* Sc2FeRh in Fm-3m, #225, double counting: fixed, bands: r2scan, kelvin: 600: r2SCAN+DMFT at 600 K with a fixed double counting, paramagnetic band gap of the paramagnetic state from DMFT 0.0 eV, mass enhancement m*/m from DFT+DMFT 1.20, DMFT-calculated electronic heat capacity coefficient per f.u. 7.4 mJ/(mol K²), largest long-lived local moment along one axis in paramagnetic DMFT 0.27 μB, maximum DMFT instantaneous local moment √⟨m_z²⟩ 1.59 μB
* Heusler Co2TiSn in Fm-3m, #225, double counting: fixed, bands: r2scan, kelvin: 600: r2SCAN+DMFT at 600 K with a fixed double counting, paramagnetic band gap of the paramagnetic state from DMFT 0.0 eV, largest long-lived local moment along one axis in paramagnetic DMFT 0.50 μB, maximum DMFT instantaneous local moment √⟨m_z²⟩ 1.56 μB